Within r2SCAN+rVV10, perovskite SrTiO3:Ba (4 Ba_Sr per 8 f.u.) (one quasi-random cell, (001) film at +1% biaxial strain, space group Ama2) (remark: not checked against measurements; for one orientation of the dopants) is found to have an effective number of nearest neighbors around Ba of 11.9, a max. Ba displacement from ideal site of 0.09 Å, an average distance from Ti to its bonded neighbors of 1.951 Å, a shortest Ti bond length of 1.858 Å, an effective number of nearest neighbors around Ti of 5.5 and a max. Ti displacement from ideal site of 0.19 Å.

Within r2SCAN+rVV10, barium-doped HfO2 in the polar Pca2_1 phase, Ba on 3.12% of cation sites with compensating V_O on 1.56% of O sites (in-plane lattice fixed to the polar phase's (111) plane at +1% biaxial strain, most stable orientation of this phase, one Hf31BaO63 special quasirandom structure) is found to have an effective coordination number around Ba of 7.0, a mean bond length at Ba sites of 2.597 Å, an effective coordination number around Hf of 6.6, a mean bond length at Hf sites of 2.134 Å, an effective coordination number around O of 3.3 and a mean bond length at O sites of 2.134 Å.

Within r2SCAN+rVV10, barium-doped ZrO2 in the polar Pca2_1 phase, Ba on 3.12% of cation sites with compensating V_O on 1.56% of O sites (in-plane lattice fixed to the polar phase's (001) plane at -1% biaxial strain, most stable orientation of this phase, one Zr31BaO63 special quasirandom structure) is found to have an effective coordination number around Ba of 6.9, a mean bond length at Ba sites of 2.593 Å, an effective coordination number around Zr of 6.6, a mean bond length at Zr sites of 2.137 Å, an effective coordination number around O of 3.3 and a mean bond length at O sites of 2.136 Å.

Hf0.5Zr0.5O2:Ba (6.25 cat%) in the monoclinic P21/c phase with compensating V_O on 3.12% of sites (in-plane lattice fixed to the polar phase's (001) plane at +2% biaxial strain, most stable orientation of this phase, one Hf15Zr15Ba2O62 special quasirandom structure) was studied in r2SCAN+rVV10, where its effective coordination number around Ba equals 5.7, its mean bond length at Ba sites equals 2.546 Å, its effective coordination number around Hf equals 6.5, its mean bond length at Hf sites equals 2.117 Å, its effective coordination number around Zr equals 6.4 and its mean bond length at Zr sites equals 2.131 Å.

Within r2SCAN+rVV10, barium-doped tetragonal Hf0.5Zr0.5O2 (space group P42/nmc) with Ba on 3.12% of its cation sites and compensating vacancies on 1.56% of its O sites (in-plane lattice fixed to the polar phase's (111) plane at +3% biaxial strain, most stable orientation of this phase, one Zr16Hf15BaO63 special quasirandom structure) (remark: the tetragonal cell is distorted, and is tetragonal only on average) is found to have an effective coordination number around Ba of 8.3, a mean bond length at Ba sites of 2.663 Å, an effective coordination number around Hf of 6.3, a mean bond length at Hf sites of 2.130 Å, an effective coordination number around Zr of 6.6 and a mean bond length at Zr sites of 2.156 Å.

Within r2SCAN+rVV10, barium-doped tetragonal ZrO2 (space group P42/nmc) with Ba on 6.25% of its cation sites and compensating vacancies on 3.12% of its O sites (in-plane lattice fixed to the polar phase's (111) plane at -2% biaxial strain, most stable orientation of this phase, one Zr30Ba2O62 special quasirandom structure) (remark: the tetragonal cell is distorted, and is tetragonal only on average) is found to have an effective coordination number around Ba of 8.0, a mean bond length at Ba sites of 2.628 Å, an effective coordination number around Zr of 6.6, a mean bond length at Zr sites of 2.139 Å, an effective coordination number around O of 3.3 and a mean bond length at O sites of 2.144 Å.

Within r2SCAN+rVV10, the antipolar Pbca phase of ZrO2 with Ba substituted on 6.25% of the cation sites and 3.12% of the O sites vacant for charge compensation (σ = 0, single SQS configuration, Zr30Ba2O62) is found to have an effective coordination number around Ba of 7.1, a mean bond length at Ba sites of 2.637 Å, an effective coordination number around Zr of 6.5, a mean bond length at Zr sites of 2.141 Å, an effective coordination number around O of 3.2 and a mean bond length at O sites of 2.141 Å.